Calculated properties

Ti₄MoN₄ (titanium molybdenum nitride) [I4/m, #87], (001) face, thickness t = 8.4 Å by HSE06 hybrid DFT (remark: doubtful: it includes the strain energy of another functional's geometry) -> surface energy 1.77 J/m^2
Sc₂Cr₂CSi₂(010) slab [C2/m, #12], thickness t = 8.6 Å by HSE06 hybrid DFT -> DOS within ~0.2 eV of E_F 0.280 states/eV per atom
Sc₃SiSe₂ [C2/c, #15], Hᵢ×, simulation box of 36 atoms by DFT (PBEsol) -> DOS within ~0.4 eV of E_F 0.328 states/eV per atom
YFBr2 [Immm], sheet, 2 layers by r2SCAN meta-GGA -> electron affinity 3.58 eV
VS (vanadium sulfide) [P-6m2, #187], (11-20) face, thickness t = 10.9 Å by DFT-LDA -> E_vac − E_F 4.21 eV
intermetallic Sr₂Cu, film, in (110) orientation,, ~8 Å thick by DFT-LDA -> DOS within ~0.2 eV of E_F 1.065 states/eV per atom
intermetallic ZrIn₂Al [I4/mmm, #139] by HSE06 hybrid DFT -> DOS within ~0.4 eV of E_F 0.275 states/eV per atom
intermetallic Ir₇Al [Fm-3m, #225], Ir_{Al}×, 32-atom host supercell, Al-rich regime by optPBE-vdW -> defect formation energy 2.18 eV
δ1-MoN, Zn_{Mo}, Zn doping level: 3.7% by HSE06 hybrid DFT -> DOS within ~0.4 eV of E_F 0.421 states/eV per atom
BaMoSbO6 [P312], neutral O interstitial, 27-atom cell, from the pure elements by r2SCAN meta-GGA -> defect formation energy -0.68 eV
cubic Hf₃N₄ [I-43d, #220], Ti_{Hf}, on 1 of 12 sublattice sites by SevenNet-l3i5 (machine-learned potential) -> ΔE_sub 1.03 eV
ZnV₂O₄ (zinc vanadium oxide) [R3m, #160], Va_{O}× (site 2 of 4), simulation box of 28 atoms by r2SCAN meta-GGA -> total spin magnetic moment of the cell 16 μ_B, maximum atom-resolved spin moment 1.673 μ_B
Cd₅ZnS₂Se₄ [P31m, #157] by r2SCAN meta-GGA -> length of lattice vector a 7.314 Å, lattice constant c 6.901 Å, mass per unit volume 5.233 g/cm³, average nearest-neighbour interatomic distance 2.510 Å, minimum nearest-neighbour distance 2.453 Å
InGaCl₆ (indium gallium chloride), two-dimensional structure by HSE06 hybrid DFT -> theoretical band gap E_g 5.46 eV
RbK₅As₂ (rubidium potassium arsenide) [P3m1, #156] by r2SCAN meta-GGA -> length of lattice vector a 5.816 Å, lattice constant c 10.40 Å, mass per unit volume 2.348 g/cm³, average nearest-neighbour interatomic distance 3.400 Å, minimum nearest-neighbour distance 3.358 Å
PbSnSSe [Pm, #6] by r2SCAN+rVV10 -> theoretical band gap E_g 0.88 eV
HfNbTi2C4 [Cm], (010) surface, 4.7 Å film by r2SCAN meta-GGA -> surface energy 3.80 J/m^2
FeP₄ (iron phosphide) [C222₁, #20], (110) face, thickness t = 8.9 Å by TASK -> electron affinity 4.37 eV
Sn₅Se₅S(010) slab [C2/m, #12], thickness t = 8.7 Å by r2SCAN meta-GGA -> surface energy 0.24 J/m^2
intermetallic Mg₅LaY₂(100) slab [I4/mmm, #139], thickness t = 13.2 Å by r2SCAN meta-GGA -> surface energy 0.98 J/m^2
intermetallic Y₅CuIn₄ [P4/mmm, #123] by DFT (PBEsol) -> elastic constant C33 88.95 GPa, elastic constant C44 49.58 GPa, Hill-averaged Poisson ratio 0.287, longitudinal sound speed in the polycrystalline material 4.096 km/s, transverse sound velocity v_t of the polycrystalline aggregate 2.240 km/s, Debye temperature Θ_D from the average sound velocity 256.4 K
intermetallic Mg₄IrNiIn₂ [P-6m2, #187], Mn_{Mg} (next to 3 In, 3 Ir, 4 Mg and 1 Ni), on 1 of 16 sublattice sites by DFT (PBEsol) -> DOS within ~0.4 eV of E_F 0.484 states/eV per atom, spin polarisation near the Fermi level -3.41 %, total spin magnetic moment of the cell 3.452 μ_B, maximum atom-resolved spin moment 3.493 μ_B
Cu2STe [I-42d] by DFT-LDA (remark: doubtful: it includes the strain energy of another functional's geometry) -> formation enthalpy -0.15 eV atom⁻¹
HfSSe [P1, #1], Sb_{Se} (site 1 of 5), on 1 of 10 sublattice sites by rVV10 -> ΔE_sub 2.47 eV
intermetallic Pt₂Cu₃Zn₃ [Pmmm, #47], v_{Zn}× (site 1 of 3), simulation box of 32 atoms by DFT (PBEsol) -> DOS within ~0.4 eV of E_F 0.270 states/eV per atom
Hf₃Zr₄N₇ (hafnium zirconium nitride) [R3, #146], S_{N} (site 2 of 3), on 1 of 14 sublattice sites by r2SCAN+rVV10 (remark: doubtful) -> ΔE_sub 2.45 eV
ZrPtSe₂Te₂ [P3m1, #156], v_{Te}× (site 4 of 4), 36-atom cell, μ_i = μ_i(pure element) by r2SCAN meta-GGA (remark: doubtful: it includes the strain energy of another functional's geometry) -> defect formation energy 1.48 eV
intermetallic Mg₃AuZn₈ [Cm, #8], Au_{Zn}× (site 3 of 4), simulation box of 36 atoms by r2SCAN meta-GGA -> average outward displacement of the defect's nearest neighbors 0.053 Å, greatest distance moved by any host atom 0.164 Å
RbGeSbBr₆(11-20) slab [P312, #149], thickness t = 10.8 Å by sX-LDA -> theoretical minimum direct energy gap 2.657 eV
BaSrRhGe (barium strontium rhodium germanide) [R3m, #160], (11-20) face, thickness t = 8.6 Å by HSE06 hybrid DFT (remark: doubtful: it includes the strain energy of another functional's geometry) -> surface energy 0.53 J/m^2
Na₃LiI₄ (sodium lithium iodide) [Cmmm, #65], v_{Na}× (site 1 of 2), simulation box of 32 atoms by r2SCAN meta-GGA -> average outward displacement of the defect's nearest neighbors 0.096 Å, greatest distance moved by any host atom 0.166 Å
intermetallic Sr₄Ag(001) slab [I4/m, #87], thickness t = 4.0 Å by HSE06 hybrid DFT (remark: doubtful) -> electron affinity 2.55 eV